First-principles data

Task: estimate the HSE06 on r2SCAN geometries result for a Zn atom (neighbours O at 1.80, 1.92 and 2.01 Å; nearest metal Ga at 3.08 Å; 2.19 Å from the defect) at an O vacancy holding one H (charge 0; as H on metal; the missing O was bonded to 2 In and 1 Ga; nearest metals In at 2.0 Å, Zn at 2.2 Å, Zn at 2.6 Å, Zn at 2.7 Å and Ga at 2.9 Å) in amorphous InGaZnO4 (cooled at 270 K/ps) (remark: not checked against measurements; a learned potential made the glass; it may ionize in a larger cell; the isotropic part lacks core polarization).
Answer: ⁶⁷Zn isotropic hyperfine parameter A_iso -0.7 MHz, smallest-magnitude principal value of the ⁶⁷Zn hyperfine tensor -1.5 MHz, intermediate-magnitude principal component of the zinc-67 hyperfine interaction 2.4 MHz and largest-magnitude principal component of the zinc-67 hyperfine interaction -3.2 MHz

Task: estimate the HSE06 on r2SCAN geometries result for a Zn atom (neighbours O at 1.96, 1.97, 1.98 and 2.11 Å; H at 1.74 Å; nearest metal Zn at 2.90 Å; 1.74 Å from the defect) at interstitial H (charge 0; as H on metal; nearest metals Zn at 1.7 Å, In at 2.5 Å, Zn at 3.1 Å, In at 3.1 Å and In at 3.3 Å) in amorphous oxide with a metal composition of In:Ga:Zn = 5:1:6 (remark: a learned potential made the glass; the structure isn't a minimum in HSE06; the isotropic part lacks core polarization; this form is never the stable one in HSE06).
Answer: ⁶⁷Zn isotropic hyperfine parameter A_iso -81.0 MHz, smallest-magnitude principal value of the ⁶⁷Zn hyperfine tensor -71.0 MHz, intermediate-magnitude principal component of the zinc-67 hyperfine interaction -74.0 MHz and largest-magnitude principal component of the zinc-67 hyperfine interaction -96.0 MHz

Q: What does LAK on r2SCAN geometries give for the metal with the most spin at interstitial H (charge 0; with a neutral H atom or a hole on O) in indium zinc oxide (amorphous, 1 In per 3 Zn) (remark: a learned potential made the glass; the isotropic part lacks core polarization; such forms are almost never the stable ones; some sites aren't minima in HSE06; most sites ionize in HSE06)?
A: The isotropic ⁶⁷Zn hyperfine coupling (mean over 11 sites where that is Zn) is -33.0 MHz, the isotropic ⁶⁷Zn hyperfine coupling (lowest of 11 sites where that is Zn) is -60.0 MHz, the isotropic ⁶⁷Zn hyperfine coupling (highest of 11 sites where that is Zn) is 32.0 MHz and the scatter (1σ) of the isotropic ⁶⁷Zn hyperfine coupling (over 11 sites where that is Zn) is 26 MHz.

Task: estimate the HSE06 on r2SCAN geometries result for a Zn atom (neighbours O at 1.89, 2.00, 2.00 and 2.04 Å; H at 1.95 Å; nearest metal Zn at 2.96 Å; 1.95 Å from the defect) at interstitial H (charge 0; as H on metal; nearest metals Zn at 1.7 Å, Zn at 2.0 Å, In at 3.1 Å, Ga at 3.1 Å and Zn at 3.3 Å) in amorphous oxide with a metal composition of In:Ga:Zn = 2:1:2 (remark: a learned potential made the glass; the structure isn't a minimum in HSE06; the isotropic part lacks core polarization; this form is never the stable one in HSE06).
Answer: ⁶⁷Zn isotropic hyperfine parameter A_iso -33.1 MHz, smallest-magnitude principal value of the ⁶⁷Zn hyperfine tensor -24.6 MHz, intermediate-magnitude principal component of the zinc-67 hyperfine interaction -34.1 MHz and largest-magnitude principal component of the zinc-67 hyperfine interaction -40.5 MHz

Task: estimate the DFT-r2SCAN result for a Zn atom (neighbours O at 1.93, 1.96 and 2.06 Å; nearest metal Ga at 2.71 Å; 1.96 Å from the defect) at an O vacancy holding one H (charge 0; as H on metal; the missing O was bonded to 1 Ga and 3 Zn; nearest metals Ga at 1.6 Å, Zn at 2.0 Å, Zn at 2.1 Å, Zn at 2.8 Å and Ga at 3.2 Å) in gallium zinc oxide (amorphous, 1 Ga per 5 Zn) (remark: not checked against measurements; a learned potential made the glass; the isotropic part lacks core polarization; this form is never the stable one in HSE06).
Answer: ⁶⁷Zn isotropic hyperfine parameter A_iso 297 MHz, smallest-magnitude principal value of the ⁶⁷Zn hyperfine tensor 286 MHz, intermediate-magnitude principal component of the zinc-67 hyperfine interaction 289 MHz and largest-magnitude principal component of the zinc-67 hyperfine interaction 316 MHz

Task: estimate the LAK on r2SCAN geometries result for a Zn atom (neighbours O at 1.91, 1.91 and 2.00 Å; nearest metal Zn at 2.80 Å; 4.52 Å from the defect) at an O vacancy (charge +1; the missing O was bonded to 2 Ga and 1 Zn; nearest metals Ga at 1.9 Å, Zn at 1.9 Å, Ga at 2.5 Å, Zn at 3.0 Å and Ga at 3.4 Å) in gallium zinc oxide (amorphous, 1 Ga per 1 Zn) (remark: not checked against measurements; a learned potential made the glass; the isotropic part lacks core polarization; this form is never the stable one in HSE06).
Answer: ⁶⁷Zn isotropic hyperfine parameter A_iso 6.1 MHz, smallest-magnitude principal value of the ⁶⁷Zn hyperfine tensor 5.6 MHz, intermediate-magnitude principal component of the zinc-67 hyperfine interaction 6.0 MHz and largest-magnitude principal component of the zinc-67 hyperfine interaction 6.8 MHz

Task: estimate the HSE06 on r2SCAN geometries result for a Zn atom (neighbours O at 1.96, 1.99, 2.08 and 2.32 Å; nearest metal Ga at 2.78 Å; 1.64 Å from the defect) at an O vacancy (charge +1; the missing O was bonded to 2 Ga and 1 Zn; nearest metals Zn at 1.6 Å, Ga at 1.7 Å, Ga at 2.7 Å, Ga at 3.2 Å and Ga at 3.5 Å) in gallium zinc oxide (amorphous, 2 Ga per 1 Zn) (remark: not checked against measurements; a learned potential made the glass; the isotropic part lacks core polarization; this form is never the stable one in HSE06).
Answer: ⁶⁷Zn isotropic hyperfine parameter A_iso 134 MHz, smallest-magnitude principal value of the ⁶⁷Zn hyperfine tensor 126 MHz, intermediate-magnitude principal component of the zinc-67 hyperfine interaction 126 MHz and largest-magnitude principal component of the zinc-67 hyperfine interaction 151 MHz

Task: estimate the HSE06 on r2SCAN geometries result for a Zn atom (neighbours O at 1.89, 1.96 and 1.97 Å; nearest metal Zn at 2.58 Å; 1.96 Å from the defect) at an O vacancy holding one H (charge 0; as H on metal; the missing O was bonded to 4 Zn; nearest metals Zn at 2.0 Å, Zn at 2.0 Å, Zn at 2.0 Å, Zn at 2.2 Å and Zn at 3.2 Å) in amorphous oxide with a metal composition of In:Ga:Zn = 1:3:6 (remark: not checked against measurements; a learned potential made the glass; it may ionize in a larger cell; the isotropic part lacks core polarization; this form is never the stable one in HSE06).
Answer: ⁶⁷Zn isotropic hyperfine parameter A_iso 275 MHz, smallest-magnitude principal value of the ⁶⁷Zn hyperfine tensor 264 MHz, intermediate-magnitude principal component of the zinc-67 hyperfine interaction 267 MHz and largest-magnitude principal component of the zinc-67 hyperfine interaction 295 MHz

Task: estimate the LAK on r2SCAN geometries result for a Zn atom (neighbours O at 1.90, 1.97, 2.01 and 2.07 Å; nearest metal Ga at 2.74 Å; 2.32 Å from the defect) at interstitial H (charge 0; as H on metal; nearest metals Zn at 1.8 Å, Zn at 2.3 Å, Zn at 2.4 Å, Ga at 2.7 Å and Ga at 2.8 Å) in gallium zinc oxide (amorphous, 1 Ga per 2 Zn) (remark: a learned potential made the glass; the structure isn't a minimum in HSE06; the isotropic part lacks core polarization; this form is never the stable one in HSE06).
Answer: ⁶⁷Zn isotropic hyperfine parameter A_iso -13.0 MHz, smallest-magnitude principal value of the ⁶⁷Zn hyperfine tensor -11.0 MHz, intermediate-magnitude principal component of the zinc-67 hyperfine interaction -13.3 MHz and largest-magnitude principal component of the zinc-67 hyperfine interaction -14.8 MHz

Q: What does HSE06 on r2SCAN geometries give for a Zn atom (neighbours O at 1.91, 1.96, 2.01 and 2.02 Å; nearest metal In at 2.86 Å; 4.79 Å from the defect) at an O vacancy (charge +1; the missing O was bonded to 4 Zn; nearest metals Zn at 1.8 Å, Zn at 2.1 Å, Zn at 2.3 Å, Zn at 2.6 Å and Zn at 3.6 Å) in indium zinc oxide (amorphous, 1 In per 5 Zn) (remark: not checked against measurements; a learned potential made the glass; it may ionize in a larger cell; the isotropic part lacks core polarization; this form is never the stable one in HSE06)?
A: The ⁶⁷Zn isotropic hyperfine parameter A_iso is 15.4 MHz, the smallest-magnitude principal value of the ⁶⁷Zn hyperfine tensor is 14.5 MHz, the intermediate-magnitude principal component of the zinc-67 hyperfine interaction is 14.7 MHz and the largest-magnitude principal component of the zinc-67 hyperfine interaction is 16.9 MHz.

Task: estimate the HSE06 on r2SCAN geometries result for a Zn atom (neighbours O at 1.94, 2.02, 2.05 and 2.13 Å; nearest metal Ga at 2.95 Å; 1.86 Å from the defect) at an O vacancy (charge +1; the missing O was bonded to 2 Ga and 1 Zn; nearest metals Ga at 1.6 Å, Zn at 1.9 Å, Ga at 2.5 Å, Ga at 3.0 Å and In at 3.5 Å) in amorphous oxide with a metal composition of In:Ga:Zn = 1:3:2 (remark: not checked against measurements; a learned potential made the glass; it may ionize in a larger cell; the isotropic part lacks core polarization; this form is never the stable one in HSE06).
Answer: ⁶⁷Zn isotropic hyperfine parameter A_iso 53.1 MHz, smallest-magnitude principal value of the ⁶⁷Zn hyperfine tensor 50.1 MHz, intermediate-magnitude principal component of the zinc-67 hyperfine interaction 51.1 MHz and largest-magnitude principal component of the zinc-67 hyperfine interaction 58.0 MHz

Q: What does DFT-r2SCAN give for a Zn atom (neighbours O at 1.90, 1.94 and 2.07 Å; nearest metal Zn at 2.76 Å; 1.7 Å from the defect) at an O vacancy (charge +1; the missing O was bonded to 1 In and 3 Zn; nearest metals Zn at 1.7 Å, Zn at 1.7 Å, Zn at 1.9 Å, In at 2.4 Å and Ga at 3.6 Å) in amorphous oxide with a metal composition of In:Ga:Zn = 1:1:4 (remark: not checked against measurements; a learned potential made the glass; the isotropic part lacks core polarization; this form is never the stable one in HSE06)?
A: The ⁶⁷Zn isotropic hyperfine parameter A_iso is 56.3 MHz, the smallest-magnitude principal value of the ⁶⁷Zn hyperfine tensor is 46.2 MHz, the intermediate-magnitude principal component of the zinc-67 hyperfine interaction is 53.8 MHz and the largest-magnitude principal component of the zinc-67 hyperfine interaction is 68.9 MHz.

Q: What does HSE06 on r2SCAN geometries give for a Zn atom (neighbours O at 1.91, 1.94, 1.97 and 2.05 Å; nearest metal Zn at 3.20 Å; 2.34 Å from the defect) at interstitial H (charge 0; as H on metal; nearest metals Zn at 1.7 Å, Ga at 2.0 Å, Zn at 2.3 Å, Ga at 2.5 Å and Ga at 3.4 Å) in amorphous oxide with a metal composition of In:Ga:Zn = 1:1:2 (remark: a learned potential made the glass; the structure isn't a minimum in HSE06; the isotropic part lacks core polarization; this form is never the stable one in HSE06)?
A: The ⁶⁷Zn isotropic hyperfine parameter A_iso is -11.8 MHz, the smallest-magnitude principal value of the ⁶⁷Zn hyperfine tensor is -11.3 MHz, the intermediate-magnitude principal component of the zinc-67 hyperfine interaction is -11.6 MHz and the largest-magnitude principal component of the zinc-67 hyperfine interaction is -12.5 MHz.

Task: estimate the HSE06 on r2SCAN geometries result for a Zn atom (neighbours O at 1.96, 1.98, 2.01 and 2.07 Å; nearest metal In at 2.89 Å; 4.21 Å from the defect) at an O vacancy (charge +1; the missing O was bonded to 3 Ga; nearest metals Ga at 1.8 Å, Ga at 1.9 Å, Ga at 2.1 Å, Zn at 2.7 Å and Ga at 3.6 Å) in amorphous oxide with a metal composition of In:Ga:Zn = 1:2:1 (remark: not checked against measurements; a learned potential made the glass; the isotropic part lacks core polarization; this form is never the stable one in HSE06).
Answer: ⁶⁷Zn isotropic hyperfine parameter A_iso 12.0 MHz, smallest-magnitude principal value of the ⁶⁷Zn hyperfine tensor 11.2 MHz, intermediate-magnitude principal component of the zinc-67 hyperfine interaction 11.4 MHz and largest-magnitude principal component of the zinc-67 hyperfine interaction 13.4 MHz

Q: What does HSE06 on r2SCAN geometries give for a Zn atom (neighbours O at 1.90, 1.96, 2.03 and 2.16 Å; nearest metal Zn at 3.04 Å; 4.82 Å from the defect) at an O vacancy (charge +1; the missing O was bonded to 2 In and 1 Ga; nearest metals In at 1.5 Å, Ga at 2.6 Å, In at 2.7 Å, Zn at 3.2 Å and In at 4.7 Å) in amorphous In-Ga-Zn oxide (In:Ga:Zn = 4:1:1) (remark: not checked against measurements; a learned potential made the glass; the isotropic part lacks core polarization; this form is never the stable one in HSE06)?
A: The ⁶⁷Zn isotropic hyperfine parameter A_iso is 11.7 MHz, the smallest-magnitude principal value of the ⁶⁷Zn hyperfine tensor is 11.3 MHz, the intermediate-magnitude principal component of the zinc-67 hyperfine interaction is 11.3 MHz and the largest-magnitude principal component of the zinc-67 hyperfine interaction is 12.4 MHz.

Q: What does DFT-r2SCAN give for a Zn atom (neighbours O at 1.92, 1.97, 2.00 and 2.05 Å; H at 1.73 Å; nearest metal In at 2.93 Å; 1.73 Å from the defect) at interstitial H (charge 0; as H on metal; nearest metals Zn at 1.7 Å, In at 1.9 Å, In at 2.8 Å, Zn at 2.9 Å and Zn at 3.0 Å) in amorphous oxide with a metal composition of In:Ga:Zn = 3:1:2 (remark: a learned potential made the glass; the structure isn't a minimum in HSE06; the isotropic part lacks core polarization; this form is never the stable one in HSE06)?
A: The ⁶⁷Zn isotropic hyperfine parameter A_iso is -52.9 MHz, the smallest-magnitude principal value of the ⁶⁷Zn hyperfine tensor is -36.1 MHz, the intermediate-magnitude principal component of the zinc-67 hyperfine interaction is -55.0 MHz and the largest-magnitude principal component of the zinc-67 hyperfine interaction is -67.6 MHz.